1. orthorhombic Si7GeSn6 (No. 44), neutral Sn vacancy (V(Sn)) (site 2 of 6), 28-atom supercell, referenced to the pure elements: r2SCAN meta-GGA (remark: doubtful: a reported test of magnetic order or of stability may not show what is said of it) formation energy E_f 2.10 eV